Ti5Ta [P-62m], +2.4% uniaxial strain along [0001], other dimensions held by r²SCAN+SOC => density of states within about 0.2 eV of the Fermi level 1.385 states/eV per atom, energy relative to the unstrained cell 6.870 meV/atom, uniaxial stress, positive in tension 5.008 GPa
Fe5Pt2Rh [I4/mmm] by r²SCAN => density of states within about 0.2 eV of the Fermi level 0.828 states/eV per atom, spin polarisation near the Fermi level -59.67 %, largest spin moment on one atom 3.036 μB
PtPd7 [Cmmm] by r²SCAN => density of states within about 0.2 eV of the Fermi level 2.033 states/eV per atom
Heusler LuNi2Sn, keeping the UNi2Sn lattice by r²SCAN => density of states within about 0.2 eV of the Fermi level 0.626 states/eV per atom, mean Fermi velocity 4.059 10⁵ m/s, largest spin moment on one atom 0.000 μB
ordered PbMg0.5Zn0.5Se2 [Pmmm] by vdW-DF2 => density of states within about 0.2 eV of the Fermi level 0.304 states/eV per atom
PtSi4 [Ccce] by LDA => density of states within about 0.2 eV of the Fermi level 0.106 states/eV per atom
FeMn2Pd6 [Fmmm] by WC (remark: not the ground state) => density of states within about 0.2 eV of the Fermi level 0.845 states/eV per atom, spin polarisation near the Fermi level -28.18 %, largest spin moment on one atom 3.631 μB
Pd5SnPb [P4/mmm] by optB88-vdW => density of states within about 0.2 eV of the Fermi level 0.256 states/eV per atom
Al8W [I4/mmm], under biaxial strain of +2% in the (001) plane by r²SCAN => density of states within about 0.2 eV of the Fermi level 0.447 states/eV per atom, energy relative to the unstrained cell 6.460 meV/atom, mean in-plane stress, positive in tension 2.916 GPa
Co4Ga3Ta [I4/mmm] by GGA-PBEsol => density of states within about 0.2 eV of the Fermi level 0.400 states/eV per atom, spin polarisation near the Fermi level 35.46 %, largest spin moment on one atom 0.600 μB, magnetocrystalline anisotropy (positive for an easy axis) 0.034 meV/atom, magnetocrystalline anisotropy per volume (positive for an easy axis) 0.449 MJ/m³, orbital moment of the most magnetic element 0.022 μB
As2La2SSc4 [Cm], under biaxial strain of -0.8% in the (001) plane by HSE06 => density of states within about 0.2 eV of the Fermi level 0.595 states/eV per atom, energy relative to the unstrained cell 1.151 meV/atom, mean in-plane stress, positive in tension -0.933 GPa
CGaRu2Y [Cmcm] by HSE12s => density of states within about 0.2 eV of the Fermi level 0.626 states/eV per atom
Co2Fe5Ni [I4/mmm], +2% biaxial (001) strain at constant perpendicular cell length by r²SCAN => density of states within about 0.2 eV of the Fermi level 0.576 states/eV per atom, spin polarisation near the Fermi level -53.51 %, largest spin moment on one atom 3.035 μB, mean in-plane stress, positive in tension 7.848 GPa
YCo2Ge2 [I4/mmm] by vdW-DF-cx => density of states within about 0.2 eV of the Fermi level 0.660 states/eV per atom
Cu2La3Zn4 [C2/m], strained +1.2% in shear between [100] and [010] by SOGGA11 => density of states within about 0.2 eV of the Fermi level 0.860 states/eV per atom
B4Mn [Pnnm] by GGA-PBEsol => density of states within about 0.2 eV of the Fermi level 0.191 states/eV per atom, spin polarisation near the Fermi level -14.45 %, largest spin moment on one atom 0.536 μB
AuCuPdSn [Ama2] by r²SCAN => density of states within about 0.2 eV of the Fermi level 0.359 states/eV per atom
rock-salt NZr by HSE06 => density of states within about 0.2 eV of the Fermi level 0.278 states/eV per atom, mean Fermi velocity 12.14 10⁵ m/s
As5Ga2In2Y [Immm] by r²SCAN => density of states within about 0.2 eV of the Fermi level 0.489 states/eV per atom
Ir3Sc4 [R-3m] by r²SCAN => density of states within about 0.2 eV of the Fermi level 0.580 states/eV per atom
S2Ta [R-3m], uniaxial [11-20] strain of +1.2% by vdW-DF => density of states within about 0.2 eV of the Fermi level 0.557 states/eV per atom
TaAl [P4/mmm], on the lattice of TaRu by GGA-PBEsol => density of states within about 0.2 eV of the Fermi level 0.684 states/eV per atom, mean Fermi velocity 5.241 10⁵ m/s
Al3CuPt [I4mm] by v2-sregTM => density of states within about 0.2 eV of the Fermi level 0.252 states/eV per atom
CaIrO3 [P6322], +1.5% biaxial strain in the (0001) plane, other dimensions held by OFR2 => density of states within about 0.2 eV of the Fermi level 0.576 states/eV per atom, energy relative to the unstrained cell 4.045 meV/atom, mean in-plane stress, positive in tension 3.293 GPa